First-principles data

Hf₆CoSe₂ [P31m], Br_Se center, 1 in 6 by PBEsol+DMFT => largest local d moment surviving at long times in the paramagnet 0.085 μ_B, maximum instantaneous local moment of a d shell 1.439 μ_B
MnFe₂Ni₂ [R3̄m] by PBEsol => heat of formation 0.11 eV per atom
hP16-WB₃ [P6₃/mmc], neutral Vac_W center (site 2 of 2), 48-atom cell by PBEsol => N(E) within ~0.4 eV of EF 0.156 states/eV per atom
KAuCl₄ [P2₁/c], Ge_Au center (site 1 of 2), 1 in 4 by PBEsol => total spin moment ms of the cell 1 μ_B, maximum spin magnetic moment on a single atom 0.392 μ_B